| Crystal | Symmetry | Case | Method | Ballistic conductance per area (across the (001) plane) [×10¹⁵ S/m²] | Ballistic conductance per area (across the (100) plane) [×10¹⁵ S/m²] | Ballistic conductance per area (across the (010) plane) [×10¹⁵ S/m²] | Ballistic conductance per area (across the (110) plane) [×10¹⁵ S/m²] | Ballistic conductance per area (across the (101) plane) [×10¹⁵ S/m²] | Ballistic conductance per area (across the (011) plane) [×10¹⁵ S/m²] |
|---|---|---|---|---|---|---|---|---|---|
| Sn$_{4}$Cu$_{4}$Y$_{3}$ | Immm, #71 | r2SCAN-optimized geometry with lattice parameters a < b < c | DFT (PBEsol) | 0.175 | 0.270 | 0.201 | 0.269 | 0.266 | 0.204 |